First-principles data

- diamond cubic Si (space group Fd-3m), Rh_i defect, μ_tot(q = 0) = 1 μB, μ_tot(q = -1) = 0 μB: HISS (remark: this method missed its lab check) trap level E_t − E_v (0/1-) 0.85 eV, trap depth E_c − E_t (0/1-) 0.57 eV
- bismuth adatom on a free-standing trigonal-prismatic (2H) WSe2 monolayer: r2SCAN+rVV10+SOC (remark: its spin or shape changed in this method; such values missed their lab check) trap level E_t − E_v (1+/0) -0.11 eV, trap depth E_c − E_t (1+/0) 1.52 eV, (+1/0) charge transition level relative to the vacuum level -5.20 eV
- an extra Tl atom in organosilicate glass (SiCOH) with CH2 as a quarter of its bridges, mean over cells' lowest sites: r2SCAN+rVV10 on r2SCAN geometries (remark: not checked against measurements; the glass is a bond-switching model) trap level E_t − E_v (1+/0) 3.80 eV
- monoclinic HfO2 (space group P21/c), Os on Hf's site, in its lowest form at each charge: DD-r2SCAN (remark: not checked against measurements) trap level E_t − E_v (0/1-) 3.99 eV, pressure coefficient of the (0/-1) transition level relative to the valence band maximum 17 meV/GPa, pressure coefficient of the depth of the (0/-1) charge transition level below the conduction band edge -10 meV/GPa
- beta-N4Si3, Sb_N defect, nitrogen site having 3 silicon neighbours, mean distance 1.74 Å, excess of spin-up over spin-down worth 0 μB at charge -2 and 1 μB at charge -3: r2SCAN (remark: it has rearranged away from the named sites; one charge is never the lowest (negative U); this method missed its lab check) trap level E_t − E_v (2-/3-) 4.57 eV, trap depth E_c − E_t (2-/3-) 0.42 eV
- ZnInGaO4 (space group R3m), P on O's site, on the 3a site with 3 Ga neighbours at a mean 1.91 Å: HSE06 (remark: a lower state may be missing; an unsure finite-size correction; the host's gap may be too narrow; not checked against measurements) trap level E_t − E_v (5+/3+) 1.90 eV, trap depth E_c − E_t (5+/3+) 1.14 eV
- 4H-CSi, C_i defect, total spin moment of 2 μB in the 0 charge state and 1 μB in the -1 charge state, with a metastable structure in the -1 charge state: DD-r2SCAN (remark: the spin is unsure) trap level E_t − E_v (0/1-) 3.03 eV, trap depth E_c − E_t (0/1-) 0.48 eV
- zinc-blende AlSb, Fe_i defect: DD-RSH-CAM (remark: a lower state may be missing; spin-orbit coupling matters here, and is left out; less sure for a partly filled d or f shell; this method missed its lab check) trap level E_t − E_v (1+/0) 1.36 eV, trap depth E_c − E_t (1+/0) 0.43 eV